Calculated properties

formula & symmetry & case & method & result \\
\hline
PtAg3 & Pm-3m & Fe replacing Ag (Fe_Ag), doped with 8.33% iron & PBEsol+DMFT & largest lasting moment of a d shell in the paramagnet 2.884 μB; largest instantaneous moment of a d shell 2.974 μB \\
CuAl2-type Cr2B & - & Cl replacing B (Cl_B), 1 in every 8 substituted & PBEsol+DMFT & largest lasting moment of a d shell in the paramagnet 0.267 μB; largest instantaneous moment of a d shell 1.981 μB \\
wurtzite GaN & P63mc & V substituting for Ga, 1 in 24 & PBEsol+DMFT & largest lasting moment of a d shell in the paramagnet 1.945 μB; largest instantaneous moment of a d shell 2.201 μB \\
MgNi5Te6 & P-31m & - & PBEsol+DMFT & largest lasting moment of a d shell in the paramagnet 0.173 μB; largest instantaneous moment of a d shell 0.991 μB; mass enhancement of the quasiparticles 1.402 \\
Pt3Ga & - & (101)-oriented film, thickness ≈ 9 Å, Pd substituted for the outermost Pt & PBEsol+DMFT & largest lasting moment of a d shell in the paramagnet 0.039 μB; largest instantaneous moment of a d shell 0.709 μB; mass enhancement of the quasiparticles 1.019 \\
RbCrSnSe4 & Pm & - & PBEsol+DMFT & largest lasting moment of a d shell in the paramagnet 3.245 μB; largest instantaneous moment of a d shell 3.451 μB \\
NiAl2O4 & I41/amd & - & PBEsol+DMFT & largest lasting moment of a d shell in the paramagnet 1.934 μB; largest instantaneous moment of a d shell 1.954 μB \\
LiMnF4 & P21/c & - & PBEsol+DMFT & largest lasting moment of a d shell in the paramagnet 3.925 μB; largest instantaneous moment of a d shell 3.975 μB \\
PdGaF6 & P-1 & - & PBEsol+DMFT & largest lasting moment of a d shell in the paramagnet 0.897 μB; largest instantaneous moment of a d shell 1.155 μB \\
Rh3Pt5 & I4/mmm & - & PBEsol+DMFT & largest lasting moment of a d shell in the paramagnet 0.230 μB; largest instantaneous moment of a d shell 1.315 μB \\
Zr2Ti2VN5(110) surface & I4mm & 4.4 Å thick film & PBEsol+DMFT & largest lasting moment of a d shell in the paramagnet 0.943 μB; largest instantaneous moment of a d shell 1.980 μB; mass enhancement of the quasiparticles 1.573 \\
RuIr3O8 & R-3 & neutral Ru-on-Ir antisite, 24-atom cell & PBEsol+DMFT & largest lasting moment of a d shell in the paramagnet 0.432 μB; largest instantaneous moment of a d shell 1.561 μB \\
MnAl & P4/mmm & - & PBEsol+DMFT & largest lasting moment of a d shell in the paramagnet 2.253 μB; largest instantaneous moment of a d shell 2.751 μB \\
Ni2In-type MnCoGe & - & Ni replacing Co (Ni_Co), 1 in every 12 substituted & PBEsol+DMFT & largest lasting moment of a d shell in the paramagnet 3.164 μB; largest instantaneous moment of a d shell 3.398 μB \\
Fe2Co2Ni(100) surface & I4mm & 6.1 Å thick film & PBEsol+DMFT & largest lasting moment of a d shell in the paramagnet 2.523 μB; largest instantaneous moment of a d shell 2.750 μB \\
Hf3TiSe5Te3 & P3m1 & Cl substituting for Se (site 5 of 5), 20% Cl & PBEsol+DMFT & largest lasting moment of a d shell in the paramagnet 0.144 μB; largest instantaneous moment of a d shell 1.516 μB \\